r²SCAN run on CuAuSeS3 [P21/m] finished: heat of formation = -0.10 eV atom⁻¹
r²SCAN run on Rh3Ge2 [P-3m1] finished: heat of formation = -0.52 eV atom⁻¹
r²SCAN run on Y2UPu3N6 [C2/m] finished: heat of formation = -1.74 eV atom⁻¹
r²SCAN run on La6Ag3Al [P21/m] finished: heat of formation = -0.22 eV atom⁻¹
r²SCAN run on Ca2NpTaN5 [Cmc21] finished: heat of formation = -1.36 eV atom⁻¹
r²SCAN run on HoIr2 [Fd-3m] finished: heat of formation = -0.92 eV atom⁻¹
r2SCAN+rVV10 run on C5H4CuNS [C2/c] finished: heat of formation = 0.01 eV atom⁻¹
r2SCAN+rVV10 run on ZrGeTeSe3 [Cmc21] finished: heat of formation = -0.85 eV atom⁻¹